## C10H14O2 (P21/c)
r2SCAN+rVV10 results
C 2p orbital occupancy per atom: 2.9
carbon 2p band centre (filled states only, valence band top at zero): -5.42 eV
H 1s orbital occupancy per atom: 0.7
hydrogen 1s band centre (filled states only, valence band top at zero): -5.64 eV
O 2p orbital occupancy per atom: 4.2
oxygen 2p band centre (filled states only, valence band top at zero): -4.98 eV